clean Ta(110), surface Ta atom (bonded to 10 Ta, and to N of the adsorbate; 0.3 Å above the adsorbate-free surface's top heavy atom; one of 4 alike) beside the adsorbed product of the step Ti(NMe2)4 → Ti(NMe2)3* + NMe2*, surface concentration Γ = 0.81 nm⁻²
functional: PBEsol ΔSCF on r2SCAN+rVV10 geometries
remark: its lab check passed, but had no case like this; the product may have lower forms
Ta 4f7/2 BE (vs. E_F, one-point calibration to experiment): 22.12 eV
Ta 4f7/2 core-level shift with respect to the substrate line: 0.55 eV